r2SCAN predicts that an O atom (bonded to 1 In, 1 Ga and 2 Zn; 3.78 Å from the defect) at interstitial H (charge +1; as a hydroxyl; nearest metals Ga at 2.3 Å, In at 2.6 Å, Ga at 2.6 Å, Zn at 2.7 Å and Ga at 2.9 Å) in amorphous InGaZnO4 (a-InGaZnO4) (remark: such values missed their lab check; a learned potential made the glass) has a quadrupole coupling C_Q of ¹⁷O of -2.81 MHz and a field-gradient asymmetry η of 0.78.